| Formula | Case | Method | Remark | Result |
|---|---|---|---|---|
| non-crystalline HfO2 with 6.7 surface OH groups per square nanometer | reaction O-H* + HfCp(NMe2)3 → O-Hf(C5H5)(NMe2)2* + HNMe2 (HfCp(NMe2)3 = (cyclopentadienyl)tris(dimethylamido)hafnium) at a full inhibitor layer of octylphosphonic acid (bound by OctPO3H2 + OH* → PC8H17O3* + H* + H2O; 5.0 per nm²), less one molecule per cell,, cell footprint 1.19 nm² | rev-vdW-DF2//r2SCAN+rVV10 | not checked against measurements; from a constrained structure, not a true saddle; one patch of a glass that a learned potential made; the reference layer relaxed to a lower form | ΔE‡ relative to the separated reactants 7.26 eV; Ea from the adsorbed state 7.98 eV; shift of the transition-state energy by the inhibitor, inhibited less uninhibited surface, each at its best site 8.66 eV |
| TiN(100) (clean surface) | reaction [C6H6N]* + RuCpEt(CO)2 → Et* + [C6H6N]Ru(C5H5)(CO)2 (RuCpEt(CO)2 = dicarbonyl(cyclopentadienyl)(ethyl)ruthenium) at a full inhibitor layer of aniline (bound by aniline → C6H6N* + ½ H2; 4.5 per nm²), cell footprint 1.78 nm² | r2SCAN+rVV10 | not checked against measurements; from a constrained structure, not a true saddle | ΔE‡ relative to the separated reactants 5.68 eV; Ea from the adsorbed state 6.18 eV |
| clean copper (111) surface | reaction [C6H6N]* + NiCp2 → C5H5* + [C6H6N]Ni(C5H5) (NiCp2 = bis(cyclopentadienyl)nickel) at a full inhibitor layer of aniline (bound by aniline → C6H6N* + ½ H2; 5.4 per nm²), less one molecule per cell,, cell footprint 1.48 nm² | optB88-vdW//r2SCAN+rVV10 | not checked against measurements; a higher saddle may lie on the way; a lower path may exist; an inhibitor lifts off the surface, over an unknown barrier; from a constrained structure, not a true saddle | ΔE‡ relative to the separated reactants 2.50 eV; Ea from the adsorbed state 3.23 eV |
| clean ruthenium (0001) surface | reaction HfCl4 → HfCl3* + Cl* at a full inhibitor layer of 1,3-diisopropylimidazol-2-ylidene (bound by IiPr → C9H15N2* + ½ H2; 1.9 per nm²), less one molecule per cell,, cell footprint 1.57 nm² | optB88-vdW//r2SCAN+rVV10 | not checked against measurements | ΔE‡ relative to the separated reactants -2.74 eV; Ea from the adsorbed state 0.09 eV; shift of the transition-state energy by the inhibitor, inhibited less uninhibited surface, each at its best site -0.49 eV; adsorbed-product state energy with respect to the isolated reactants -2.78 eV |
| clean tungsten (110) surface | reaction [C4H9S]* + HfCp(OMe)3 → OMe* + [C4H9S]Hf(C5H5)(OMe)2 (HfCp(OMe)3 = (cyclopentadienyl)trimethoxohafnium) at a full inhibitor layer of butanethiol (bound by BuSH → C4H9S* + ½ H2; 6.1 per nm²), less one molecule per cell,, cell footprint 1.48 nm² | r2SCAN+rVV10 | not checked against measurements; from a constrained structure, not a true saddle; the reference layer relaxed to a lower form | ΔE‡ relative to the separated reactants 2.78 eV; Ea from the adsorbed state 3.51 eV |
| non-crystalline SiO2 with 4.1 surface OH groups per square nanometer | reaction O-H* + MoO2Cl2 → O-MoO2Cl* + HCl at a full inhibitor layer of octylphosphonic acid (bound by OctPO3H2 + OH* → PC8H18O3* + H2O; 4.1 per nm²), less one molecule per cell,, cell footprint 1.45 nm² | optB88-vdW//r2SCAN+rVV10 | not checked against measurements; one patch of a glass that a learned potential made; the reference layer relaxed to a lower form; the slab has a lower form; the top may be a constrained point on the way into the layer | ΔE‡ relative to the separated reactants -0.26 eV |